Simulation summary

PtFe5 (Cmmm) was studied in MACE-MPA-0 (machine-learned potential), where its frequency of the lowest Γ-point optical mode (negative values denote imaginary frequencies) equals 113.6 cm⁻¹. Within PBE+D3(BJ), ZrSSe (P3m1) is found to have a frequency of the lowest Γ-point optical mode (negative values denote imaginary frequencies) of 116.9 cm⁻¹. BaCaRuO4 (I4mm) was studied in MACE-MPA-0 (machine-learned potential), where its frequency of the lowest Γ-point optical mode (negative values denote imaginary frequencies) equals -74.39 cm⁻¹. Within optB88-vdW, ordered Si0.5Sn0.5 (P63mc) ((0001) biaxial strain, ε∥ = +1%, ε⊥ = 0) is found to have a frequency of the lowest Γ-point optical mode (negative values denote imaginary frequencies) of 43.74 cm⁻¹. Within CHGNet 0.3.0 (machine-learned potential), SrBaHf2O6 (P4/mmm) (-0.8% biaxial strain in the (110) plane) is found to have a frequency of the lowest Γ-point optical mode (negative values denote imaginary frequencies) of 52.09 cm⁻¹. Within WC, RhAl3 (Pm-3m) is found to have a frequency of the lowest Γ-point optical mode (negative values denote imaginary frequencies) of 136.6 cm⁻¹. Within revPBE, ZrSiS (P4/nmm) (+1% biaxial strain in the (001) plane) is found to have a frequency of the lowest Γ-point optical mode (negative values denote imaginary frequencies) of 125.9 cm⁻¹. wurtzite InP was studied in r2SCAN meta-GGA, where its frequency of the lowest Γ-point optical mode (negative values denote imaginary frequencies) equals 53.93 cm⁻¹. zinc-blende GaSb (+1.5% [111] uniaxial strain) was studied in rev-vdW-DF2, where its frequency of the lowest Γ-point optical mode (negative values denote imaginary frequencies) equals 199.7 cm⁻¹. L12 CuNi3 was studied in DFT (PBEsol), where its frequency of the lowest Γ-point optical mode (negative values denote imaginary frequencies) equals 206.5 cm⁻¹. Within SevenNet-l3i5 (machine-learned potential), AgTlSe2 (I-4m2) (remark: doubtful: it relaxed to a cell whose proportions differ from the given one's by over 8%) is found to have a frequency of the lowest Γ-point optical mode (negative values denote imaginary frequencies) of 14.38 cm⁻¹. Ti4CN3 (Pm-3m) (pressurized to 2.5 GPa) was studied in r2SCAN meta-GGA, where its frequency of the lowest Γ-point optical mode (negative values denote imaginary frequencies) equals 280.7 cm⁻¹.